DFT results

Task: estimate the DFT-r2SCAN result for a Zn atom (bonded to 4 O at 1.89 to 2.04 Å) in amorphous InGaZnO4 quenched at 3 K/ps (defect-free quenched configuration #5) (remark: such values missed their lab check; a learned potential made the glass).
Answer: C_Q(⁶⁷Zn) 17.6 MHz and quadrupolar asymmetry 0.86